First-principles data

When Ti substituting for Hf in polar orthorhombic hafnium dioxide [Pca2<sub>1</sub>] (charge -2, spin 1, about C1 symmetry, nucleus: O with 3 Hf at 2.11 to 2.17 Å and 1 Ti at 2.19 Å, 2.19 Å from the atom with the most spin) is calculated with DD-PBE0 on HSE06 geometries (remark: the electron may be partly the host's own), the isotropic ¹⁷O hyperfine coupling a is 2.08 MHz, the axial ¹⁷O hyperfine coupling b (A∥ = a + 2b) is 0.51 MHz, the quadrupole coupling eQVzz/h of ¹⁷O is -1.38 MHz and the net spin on the atom (in its Voronoi cell) is 0.032 electrons.

When Au substituting for Al in sapphire (aluminium oxide) (charge 0, spin 1, about C3 symmetry, nucleus: O with 3 Al at 1.84 to 2.00 Å and 1 Au at 2.16 Å, 2.16 Å from the atom with the most spin, mean of 3 alike) is calculated with HSE06, the isotropic ¹⁷O hyperfine coupling a is -36.5 MHz, the axial ¹⁷O hyperfine coupling b (A∥ = a + 2b) is -15.2 MHz, the quadrupole coupling eQVzz/h of ¹⁷O is 2.84 MHz, the field-gradient asymmetry η is 0.87, the net spin on the atom (in its Voronoi cell) is 0.167 electrons and the net s spin on the atom (in its PAW sphere) is 0.009 electrons.